Computed values

1. beta-lithium beryllium silicate: HSE06 hybrid DFT theoretical minimum direct energy gap 8.32 eV, theoretical density 2.72 g/cm³, formation energy with respect to competing phases -34 meV per atom; vs measured: density 2.69 g/cm³ (liberite, measured specific gravity)
2. Cd3Al2Se6 (R3): HSE06 hybrid DFT theoretical minimum direct energy gap 2.41 eV